Simulation summary

| compound | symmetry | system | functional | remark | result |
|---|---|---|---|---|---|
| amorphous Si3N4, surface groups: 4.3 NH2/nm² + 4.3 NH/nm² | - | HfCl4 adsorbed, 1.16 nm² supercell | ωB97M-V//r²SCAN+rVV10 | not checked against measurements; one patch of a glass that a learned potential made; the slab has a lower form | molecular adsorption energy (negative if bound) -2.29 eV |
| amorphous InGaZnO4 of low density (5.24 g/cm³) | - | O atom (bonded to 2 Ga and 1 Zn at 1.80 to 1.95 Å), defect-free, quenched sample 3 | DFT (r2SCAN) | such values missed their lab check; a learned potential made the glass | quadrupole coupling C_Q of ¹⁷O 5.10 MHz; field-gradient asymmetry η 0.82 |
| gas-phase reaction BiH2(CF3) → BiH + CHF3 | - | - | PBE0-D3(BJ) | not checked against measurements; the products need a change of spin | activation enthalpy at 298 K (one step) 159.5 kJ/mol; activation entropy at 298 K and 1 bar (one step) 4 J/(mol K) |
| bare Ge(001)-2×1 surface | - | neutral In atom on Ge's site, 1.28 nm² surface cell | HSE06-D3(BJ)//r²SCAN+rVV10 | r2SCAN+rVV10 missed its lab check; includes a rearrangement of the surface | segregation energy from the ninth atomic layer to the third atomic layer (under a dimer row) (negative if favourable) -0.25 eV |
| pristine α-Al2O3(0001) | - | surface O atom (bonded to 2 Al, and to Mo of the adsorbate; 0.1 Å below the adsorbate-free surface's top heavy atom) beside the adsorbed product of the step MoF6 → MoF5* + F*, surface coverage 0.73 nm⁻² | r²SCAN+rVV10 | the product may have lower forms | shortest bond length O-Al 1.94 Å; longest bond length O-Al 2.06 Å; bond length O-Mo (to the adsorbate) 1.81 Å |
| one Cr atom on free-standing monolayer 1H-MoS2 with a 21.8° tilt boundary of pentagons and heptagons, with S-S bonds | - | - | HSE06+rVV10 on r²SCAN+rVV10 geometries | the same calculation in r2SCAN+rVV10 missed its lab check | binding energy (at its deepest site, against the free atom, positive if bound) 4.45 eV; energy relative to the free atom (at the transition state for passing through) -3.04 eV; energy relative to an adatom on the pristine sheet (at its deepest site) -3.24 eV; energy relative to an adatom on the pristine sheet (at the transition state for passing through) -1.82 eV |
| alpha-quartz SiO2 | P3221 | C on O's site next to interstitial Cu, charge +1, spin 1, about C1 symmetry, nucleus: Si with 3 O at 1.60 to 1.68 Å and 1 C at 1.79 Å, 1.79 Å from the atom with the most spin | hybrid DFT (HSE06) | the ground state is unsure; the isotropic part lacks core polarization | principal ²⁹Si hyperfine value (smallest in size) 22.4 MHz; principal ²⁹Si hyperfine value (middle in size) 24.9 MHz; principal ²⁹Si hyperfine value (largest in size) 26.6 MHz |
| AlMe3 adsorbed on bare rutile TiO2(110) | - | coverage 0.87 per nm², reacted: split into AlCH3 (on O) and C2H6 (unbound), 2 Al-C bonds opened and 1 C-C bond formed | RPBE-D3//r²SCAN+rVV10 | not checked against measurements; depends on the slab's thickness; counts from the monomer, though the vapour can be largely dimers; other products may be lower | reactive adsorption energy from the gas (negative if exothermic) -3.16 eV |
| diamond (C) | - | substitutional chlorine, lowest-energy structure taken separately for each charge | hybrid DFT (HSE06) | the spin is unsure | lowest principal value of the elastic dipole (positive if it expands the crystal) (charge 0) 29.1 eV; middle principal value of the elastic dipole (positive if it expands the crystal) (charge 0) 30.3 eV; highest principal value of the elastic dipole (positive if it expands the crystal) (charge 0) 43.9 eV |
| Ru vacancy (V_Ru) in amorphous Ru46W28N26 | - | sample mean, one value per site | PBEsol on r²SCAN geometries | not checked against measurements; a learned potential made the glass; only 2 sites gave a value; sites were chosen for an easy hop of the host's atom | barrier for a neighbouring Ru atom to hop in 0.88 eV |
| adlayer of CH on the Al-terminated (110) surface of Al3Ti | - | surface cell area 1.4 nm² | r²SCAN+rVV10//rev-vdW-DF2 | not checked against measurements; the surface itself rearranges | mean formation energy per adsorbate (8.6 per nm², against CH4(g) and H2(g)) 1.61 eV |
| otherwise adsorbate-free Si(001)-(2×1) | - | reaction SiH2* → Si* + H2(g) (elimination from an adsorbed fragment; the group's H leaves with one of its own H atoms) bridging neighbouring atoms of two dimers in one row (Si and Si), 2.36 nm² surface cell | transition-state theory on HSE06-D3(BJ)//r²SCAN+rVV10 | not checked against measurements; the reference surface relaxed to a lower form | log10 of the rate constant of crossing the barrier in s⁻¹ (400 °C) -0.7; log10 of the rate constant of crossing the barrier in s⁻¹ (600 °C) 2.6; log10 of the rate constant of crossing the barrier in s⁻¹ (800 °C) 4.7; log10 of the rate constant of crossing the barrier in s⁻¹ (1000 °C) 6.1 |
| an adatom of Ni on free-standing monolayer InSe | - | - | hybrid DFT (HSE06) | the same atoms are lower as another defect; such sites, shapes and spins missed their lab check | Bader charge of the Ni atom (charge -1) 0.38 e |
| elementary step cyclo[CCCH2CCHCHCHCH]* → cyclo[CCCH2CCCHCHCH]* + H* on the Al/Ir-terminated IrAl(110) surface | - | - | r²SCAN+rVV10//rev-vdW-DF2 | the same calculation in rev-vdW-DF2 missed its lab check | activation barrier from the adsorbed reactant 0.88 eV |
| the gas-phase ion-pair formation e⁻ + AsOCl → AsCl⁺ + O⁻ + e⁻ | - | - | B2GP-PLYP-D3(BJ)//ωB97X-D3(BJ) | not checked against measurements | thermochemical threshold energy at 0 K 12.73 eV |
| dissociation of adsorbed Al(CH3CH(CH2)CH3)3Br into adsorbed Al(CH3CH(CH2)CH3)3 and Br on Al-terminated Al3Ta(110) | - | - | rev-vdW-DF2 | this method puts whole depositions too far uphill | reaction energy (each species adsorbed separately) -0.01 eV |